Relaxed structures from a DFT study of interstitial O at the C core of the Lomer edge dislocation in SiC (F-43m)

They can include metastable forms and reference structures, such as a clean host or a free molecule. Learned potentials proposed many of the starting structures, and made any amorphous part.

The defect in the dipole's cell (C280OSi280), relaxed in r2SCAN:
561
Lattice="15.3561 -15.482 -1.5404 15.3562 15.482 1.5401 0 0 12.3218" pbc="T T T"
Si 15.319 -13.82 0
C 13.921 -12.652 0
C 16.973 -12.724 0
Si 15.751 -9.394 0
Si 18.83 -9.44 0
Si 12.741 -9.319 0.002
Si 9.728 -9.215 -0.001
C 14.28 -8.262 0.001
C 17.317 -8.3 0
C 20.433 -8.35 0
C 8.186 -8.204 -0.001
C 11.27 -8.212 0
Si 6.649 -5.167 0.001
Si 9.724 -5.167 0.001
Si 12.733 -5.074 0.001
Si 15.732 -4.985 -0.001
Si 18.826 -4.94 -0.003
Si 21.977 -4.882 0.002
Si 25.138 -4.897 0.009
C 8.187 -4.181 0.001
C 5.179 -4.063 0.001
C 11.194 -4.062 0.001
C 14.161 -3.906 0
C 17.216 -3.853 -0.002
C 20.347 -3.782 -0.005
C 26.759 -3.795 0.002
C 23.577 -3.726 0.017
Si 7.036 -1.043 0
Si 9.334 -1.043 0.001
Si 4.179 -0.679 0
Si 12.189 -0.677 0
Si 1.131 -0.584 0
Si 15.239 -0.578 -0.002
Si 18.347 -0.506 -0.008
Si 28.742 -0.517 0
Si 21.587 -0.386 -0.015
Si 25.551 -0.369 -0.002
C 15.071 -14.907 1.54
Si 14.078 -11.564 1.54
Si 17.126 -11.631 1.54
C 18.762 -10.559 1.54
C 15.668 -10.487 1.54
C 12.68 -10.375 1.541
Si 8.187 -7.191 1.541
Si 11.271 -7.191 1.541
Si 14.29 -7.193 1.54
Si 17.328 -7.187 1.54
Si 20.436 -7.201 1.54
Si 23.546 -7.209 1.542
C 6.642 -6.182 1.541
C 9.733 -6.182 1.541
C 12.777 -6.12 1.541
C 15.789 -6.078 1.54
C 18.869 -6.068 1.539
C 21.99 -6.036 1.542
Si 8.187 -3.178 1.541
Si 5.251 -3.02 1.541
Si 11.122 -3.019 1.541
Si 14.038 -2.82 1.54
Si 17.095 -2.753 1.539
Si 20.257 -2.663 1.538
Si 26.839 -2.67 1.54
Si 23.557 -2.548 1.541
C 6.771 -2.052 1.541
C 9.602 -2.051 1.541
C 3.932 -1.761 1.541
C 12.441 -1.758 1.54
C 15.46 -1.666 1.539
C 18.557 -1.606 1.536
C 28.534 -1.613 1.54
C 21.774 -1.486 1.539
C 25.324 -1.484 1.54
Si 6.235 1.434 1.541
Si 10.134 1.435 1.541
Si 3.05 1.597 1.541
Si 13.319 1.6 1.541
Si 16.41 1.668 1.541
Si 19.436 1.755 1.537
Si 27.655 1.757 1.54
Si 22.255 2.075 1.539
Si 24.837 2.08 1.54
C 8.184 2.409 1.541
C 4.781 2.655 1.54
C 11.588 2.657 1.54
C 14.753 2.762 1.54
C 17.807 2.836 1.541
C 20.701 3.04 1.539
C 26.39 3.045 1.541
C 23.544 3.313 1.539
Si 6.622 5.947 1.541
Si 9.751 5.946 1.542
Si 12.898 6.043 1.543
Si 15.973 6.096 1.547
Si 18.996 6.158 1.54
Si 22.002 6.264 1.538
C 8.188 7.111 1.542
C 11.298 7.128 1.543
C 14.411 7.184 1.545
C 17.455 7.214 1.541
C 20.463 7.268 1.54
Si 18.999 10.405 1.541
Si 12.917 10.532 1.541
Si 16.004 10.49 1.541
C 14.523 11.62 1.541
C 17.571 11.572 1.541
Si 15.319 -13.82 3.081
C 13.921 -12.652 3.081
C 16.972 -12.724 3.081
Si 15.751 -9.394 3.08
Si 18.829 -9.44 3.08
Si 12.741 -9.318 3.079
Si 9.728 -9.216 3.082
C 20.432 -8.35 3.08
C 14.28 -8.262 3.08
C 17.317 -8.299 3.08
C 8.186 -8.204 3.082
C 11.269 -8.213 3.081
Si 6.65 -5.167 3.081
Si 9.725 -5.166 3.081
Si 12.734 -5.073 3.081
Si 15.732 -4.984 3.081
Si 18.821 -4.943 3.081
Si 21.968 -4.879 3.081
Si 25.128 -4.886 3.08
C 8.187 -4.181 3.081
C 5.179 -4.063 3.081
C 11.195 -4.062 3.081
C 14.162 -3.905 3.081
C 17.214 -3.854 3.081
C 20.34 -3.787 3.081
C 26.752 -3.792 3.081
C 23.55 -3.698 3.081
Si 7.037 -1.042 3.081
Si 9.335 -1.042 3.081
Si 4.179 -0.679 3.081
Si 12.194 -0.677 3.081
Si 1.129 -0.584 3.081
Si 15.246 -0.58 3.081
Si 18.352 -0.514 3.081
Si 28.738 -0.517 3.081
Si 21.552 -0.369 3.081
Si 25.542 -0.368 3.081
C 5.898 0.376 3.081
C 10.473 0.376 3.081
C 2.801 0.514 3.081
C 13.571 0.517 3.081
C 16.659 0.58 3.081
C 19.758 0.672 3.081
C 27.332 0.671 3.081
C 22.727 1.062 3.081
C 24.365 1.063 3.081
Si 8.185 3.578 3.081
Si 4.908 3.762 3.081
Si 11.463 3.762 3.081
Si 14.602 3.854 3.081
Si 17.653 3.92 3.081
Si 20.608 4.093 3.081
Si 26.482 4.097 3.081
Si 23.544 4.278 3.081
C 6.595 4.784 3.081
C 9.775 4.783 3.081
C 12.967 4.922 3.081
C 16.061 4.997 3.081
C 19.054 5.104 3.081
C 22.014 5.261 3.081
C 25.074 5.262 3.081
Si 11.299 8.275 3.083
Si 14.403 8.294 3.081
Si 17.446 8.283 3.081
Si 20.461 8.289 3.081
C 9.751 9.436 3.086
C 12.864 9.409 3.082
C 15.946 9.398 3.081
C 18.956 9.359 3.081
Si 14.64 12.722 3.081
Si 17.693 12.658 3.081
C 16.271 13.81 3.081
C 15.074 -14.906 4.621
Si 14.08 -11.562 4.62
Si 17.127 -11.63 4.621
C 18.762 -10.558 4.621
C 15.67 -10.487 4.62
C 12.684 -10.371 4.618
Si 8.187 -7.191 4.622
Si 11.272 -7.191 4.621
Si 14.289 -7.194 4.621
Si 17.328 -7.188 4.621
Si 20.436 -7.201 4.621
Si 23.546 -7.209 4.619
C 6.641 -6.182 4.621
C 9.733 -6.182 4.621
C 12.777 -6.12 4.621
C 15.789 -6.078 4.621
C 18.869 -6.068 4.622
C 21.99 -6.036 4.619
Si 8.187 -3.178 4.621
Si 5.251 -3.02 4.621
Si 11.122 -3.019 4.621
Si 14.038 -2.82 4.621
Si 17.095 -2.753 4.622
Si 20.257 -2.663 4.623
Si 26.839 -2.67 4.621
Si 23.557 -2.548 4.62
C 6.771 -2.052 4.621
C 9.602 -2.051 4.621
C 3.931 -1.761 4.621
C 12.441 -1.758 4.621
C 15.46 -1.666 4.622
C 18.557 -1.606 4.625
C 28.534 -1.613 4.621
C 21.774 -1.486 4.622
C 25.324 -1.484 4.621
Si 6.235 1.435 4.621
Si 10.134 1.435 4.621
Si 3.05 1.597 4.621
Si 13.32 1.6 4.621
Si 16.409 1.668 4.621
Si 19.435 1.755 4.624
Si 27.655 1.757 4.621
Si 22.255 2.075 4.623
Si 24.837 2.08 4.622
C 8.184 2.409 4.621
C 4.781 2.655 4.621
C 11.588 2.656 4.621
C 14.753 2.762 4.621
C 17.807 2.836 4.62
C 20.701 3.04 4.622
C 26.39 3.045 4.621
C 23.544 3.313 4.623
Si 6.621 5.947 4.621
Si 9.75 5.945 4.62
Si 12.898 6.042 4.619
Si 15.972 6.096 4.614
Si 18.996 6.158 4.621
Si 22.002 6.264 4.623
C 8.186 7.11 4.62
C 11.299 7.126 4.62
C 14.41 7.184 4.617
C 17.455 7.214 4.62
C 20.463 7.268 4.621
Si 18.998 10.406 4.621
Si 12.913 10.534 4.621
Si 16.002 10.491 4.621
C 14.52 11.62 4.621
C 17.57 11.573 4.621
C 23.577 -3.726 6.144
Si 17.62 3.952 6.14
C 16.041 5.014 6.149
Si 15.325 -13.819 6.161
C 16.976 -12.723 6.161
C 13.929 -12.65 6.161
Si 15.752 -9.394 6.161
Si 18.83 -9.44 6.161
Si 12.742 -9.319 6.16
Si 9.728 -9.215 6.162
C 14.28 -8.262 6.161
C 17.317 -8.3 6.161
C 20.433 -8.35 6.161
C 8.186 -8.203 6.162
C 11.27 -8.212 6.161
Si 6.649 -5.167 6.161
Si 9.725 -5.166 6.161
Si 12.733 -5.074 6.161
Si 15.732 -4.985 6.162
Si 18.826 -4.94 6.164
Si 21.977 -4.882 6.159
Si 25.139 -4.897 6.152
C 8.187 -4.181 6.161
C 5.179 -4.063 6.161
C 11.195 -4.062 6.161
C 14.162 -3.906 6.161
C 17.216 -3.854 6.163
C 20.347 -3.782 6.166
C 26.759 -3.796 6.16
Si 7.036 -1.043 6.161
Si 9.334 -1.043 6.161
Si 4.179 -0.679 6.161
Si 12.189 -0.677 6.161
Si 1.131 -0.584 6.161
Si 15.239 -0.578 6.163
Si 18.347 -0.506 6.17
Si 28.742 -0.517 6.162
Si 21.588 -0.386 6.176
Si 25.551 -0.369 6.163
C 5.898 0.376 6.161
C 10.469 0.377 6.162
C 2.803 0.514 6.161
C 13.563 0.519 6.163
C 16.648 0.589 6.167
C 19.744 0.683 6.181
C 27.337 0.672 6.162
C 22.737 1.056 6.159
C 24.374 1.063 6.165
Si 8.182 3.578 6.16
Si 4.908 3.762 6.161
Si 11.456 3.764 6.16
Si 14.587 3.862 6.156
Si 20.611 4.082 6.168
Si 26.488 4.102 6.157
Si 23.542 4.272 6.168
C 6.595 4.785 6.161
C 9.772 4.785 6.16
C 12.958 4.926 6.159
C 19.053 5.1 6.162
C 22.011 5.257 6.165
C 25.072 5.26 6.163
Si 11.299 8.274 6.158
Si 14.404 8.292 6.159
Si 17.445 8.283 6.16
Si 20.46 8.289 6.162
C 9.751 9.436 6.156
C 12.865 9.407 6.159
C 15.945 9.397 6.16
C 18.955 9.359 6.161
Si 14.64 12.722 6.161
Si 17.693 12.658 6.161
C 16.271 13.81 6.161
Si 19.303 1.858 7.646
C 15.085 -14.905 7.701
Si 14.082 -11.562 7.701
Si 17.128 -11.63 7.701
C 18.763 -10.558 7.701
C 15.671 -10.486 7.701
C 12.685 -10.372 7.701
Si 8.187 -7.19 7.701
Si 11.272 -7.191 7.701
Si 14.289 -7.195 7.701
Si 17.328 -7.188 7.702
Si 20.438 -7.201 7.701
Si 23.549 -7.21 7.7
C 6.641 -6.182 7.701
C 9.733 -6.181 7.701
C 12.777 -6.12 7.701
C 15.789 -6.079 7.702
C 18.872 -6.069 7.702
C 21.995 -6.036 7.7
Si 8.185 -3.179 7.701
Si 5.25 -3.021 7.701
Si 11.12 -3.02 7.701
Si 14.034 -2.822 7.701
Si 17.098 -2.753 7.702
Si 20.291 -2.657 7.715
Si 26.853 -2.672 7.701
Si 23.603 -2.592 7.675
C 6.769 -2.053 7.7
C 9.6 -2.052 7.701
C 3.932 -1.761 7.701
C 12.436 -1.758 7.702
C 15.451 -1.664 7.705
C 18.555 -1.587 7.716
C 21.912 -1.57 7.671
C 28.545 -1.614 7.702
C 25.346 -1.489 7.701
Si 6.235 1.435 7.701
Si 10.121 1.437 7.701
Si 3.053 1.598 7.701
Si 13.294 1.606 7.7
Si 16.357 1.691 7.693
Si 27.665 1.761 7.7
Si 22.265 2.029 7.721
Si 24.861 2.096 7.696
C 8.181 2.409 7.701
C 4.782 2.656 7.701
C 11.574 2.659 7.701
C 14.722 2.774 7.698
C 17.728 2.897 7.675
C 20.697 3.01 7.715
C 26.407 3.057 7.695
C 23.536 3.299 7.706
Si 6.621 5.947 7.701
Si 9.749 5.947 7.7
Si 12.894 6.043 7.699
Si 15.969 6.096 7.697
Si 18.991 6.158 7.701
Si 22.001 6.265 7.704
C 8.187 7.111 7.7
C 11.296 7.128 7.7
C 14.408 7.183 7.699
C 17.452 7.214 7.701
C 20.46 7.268 7.702
Si 18.998 10.405 7.701
Si 12.917 10.531 7.7
Si 16.004 10.49 7.701
C 14.523 11.619 7.701
C 17.57 11.572 7.701
Si 15.325 -13.819 9.242
C 16.976 -12.723 9.242
C 13.929 -12.65 9.242
Si 15.752 -9.394 9.242
Si 18.83 -9.439 9.242
Si 12.742 -9.319 9.242
Si 9.728 -9.215 9.241
C 14.28 -8.263 9.242
C 17.317 -8.3 9.242
C 20.434 -8.35 9.242
C 8.186 -8.203 9.241
C 11.27 -8.212 9.241
Si 6.649 -5.167 9.242
Si 9.724 -5.166 9.242
Si 12.733 -5.074 9.242
Si 15.733 -4.985 9.242
Si 18.827 -4.941 9.242
Si 21.986 -4.884 9.242
Si 25.141 -4.896 9.242
C 8.186 -4.181 9.242
C 5.179 -4.063 9.242
C 11.194 -4.062 9.242
C 14.162 -3.906 9.242
C 17.217 -3.855 9.241
C 20.356 -3.788 9.242
C 26.764 -3.797 9.242
C 23.582 -3.72 9.242
Si 7.033 -1.045 9.242
Si 9.326 -1.045 9.242
Si 4.181 -0.679 9.242
Si 12.165 -0.677 9.242
Si 1.138 -0.584 9.242
Si 15.173 -0.573 9.242
Si 21.93 -0.556 9.241
Si 18.158 -0.495 9.241
Si 28.761 -0.516 9.241
Si 25.603 -0.363 9.241
O 20.52 0.193 9.235
C 5.899 0.376 9.242
C 10.453 0.379 9.242
C 2.806 0.515 9.242
C 13.524 0.524 9.242
C 16.538 0.615 9.242
C 27.365 0.673 9.241
C 19.308 0.894 9.241
C 22.898 1.002 9.242
C 24.479 1.096 9.242
Si 8.181 3.579 9.242
Si 4.908 3.762 9.242
Si 11.451 3.765 9.242
Si 14.58 3.865 9.242
Si 17.615 3.953 9.242
Si 20.601 4.083 9.242
Si 26.487 4.101 9.242
Si 23.541 4.272 9.242
C 6.595 4.785 9.242
C 9.77 4.786 9.242
C 12.953 4.929 9.242
C 16.036 5.013 9.242
C 19.046 5.101 9.241
C 22.008 5.255 9.242
C 25.072 5.259 9.242
Si 11.299 8.275 9.24
Si 14.404 8.291 9.241
Si 17.444 8.282 9.241
Si 20.459 8.289 9.241
C 9.753 9.437 9.239
C 12.867 9.406 9.241
C 15.945 9.397 9.241
C 18.954 9.359 9.241
Si 14.646 12.72 9.241
Si 17.695 12.657 9.241
C 16.275 13.81 9.242
C 15.074 -14.906 10.782
Si 14.08 -11.562 10.783
Si 17.128 -11.63 10.782
C 18.763 -10.558 10.782
C 15.67 -10.487 10.782
C 12.684 -10.371 10.785
Si 8.187 -7.191 10.781
Si 11.272 -7.191 10.782
Si 14.289 -7.194 10.782
Si 17.328 -7.188 10.782
Si 20.438 -7.201 10.782
Si 23.549 -7.21 10.783
C 6.641 -6.182 10.782
C 9.733 -6.182 10.782
C 12.777 -6.121 10.782
C 15.789 -6.079 10.782
C 18.872 -6.069 10.781
C 21.995 -6.037 10.783
Si 8.185 -3.179 10.782
Si 5.25 -3.022 10.782
Si 11.12 -3.02 10.783
Si 14.034 -2.822 10.782
Si 17.098 -2.752 10.781
Si 20.29 -2.657 10.768
Si 26.853 -2.672 10.782
Si 23.603 -2.592 10.807
C 6.769 -2.053 10.783
C 9.6 -2.052 10.782
C 3.933 -1.761 10.782
C 12.436 -1.759 10.781
C 15.451 -1.664 10.778
C 18.555 -1.587 10.767
C 21.911 -1.569 10.812
C 28.545 -1.613 10.781
C 25.346 -1.489 10.782
Si 6.235 1.434 10.782
Si 10.121 1.437 10.783
Si 3.053 1.598 10.782
Si 13.294 1.606 10.784
Si 16.358 1.691 10.79
Si 27.665 1.761 10.783
Si 19.304 1.858 10.837
Si 22.266 2.029 10.763
Si 24.861 2.096 10.788
C 8.182 2.409 10.783
C 4.782 2.656 10.782
C 11.574 2.659 10.783
C 14.722 2.775 10.785
C 17.728 2.897 10.807
C 20.697 3.01 10.768
C 26.407 3.057 10.789
C 23.537 3.299 10.777
Si 6.622 5.947 10.782
Si 9.749 5.947 10.783
Si 12.894 6.044 10.783
Si 15.969 6.096 10.786
Si 18.991 6.158 10.782
Si 22.001 6.264 10.779
C 8.188 7.111 10.782
C 11.296 7.129 10.783
C 14.408 7.184 10.784
C 17.452 7.214 10.782
C 20.46 7.268 10.781
Si 18.999 10.405 10.782
Si 12.92 10.53 10.782
Si 16.005 10.49 10.782
C 14.525 11.619 10.782
C 17.571 11.572 10.782
C 5.898 0.376 12.322
C 10.469 0.377 12.322
C 2.803 0.514 12.322
C 13.563 0.52 12.321
C 16.648 0.589 12.317
C 19.745 0.683 12.302
C 27.337 0.672 12.321
C 22.738 1.056 12.325
C 24.374 1.063 12.318
Si 8.183 3.579 12.323
Si 4.908 3.762 12.322
Si 11.456 3.765 12.324
Si 14.587 3.862 12.328
Si 17.62 3.951 12.343
Si 20.611 4.082 12.315
Si 26.488 4.102 12.326
Si 23.542 4.272 12.316
C 6.595 4.785 12.322
C 9.772 4.785 12.323
C 12.957 4.927 12.325
C 16.041 5.014 12.334
C 19.053 5.1 12.321
C 22.011 5.257 12.318
C 25.072 5.26 12.32
Si 11.3 8.275 12.324
Si 14.405 8.292 12.324
Si 17.445 8.283 12.323
Si 20.46 8.289 12.322
C 9.754 9.437 12.325
C 12.867 9.407 12.324
C 15.946 9.397 12.323
C 18.955 9.359 12.322
Si 14.647 12.72 12.322
Si 17.696 12.657 12.322
C 16.275 13.81 12.322
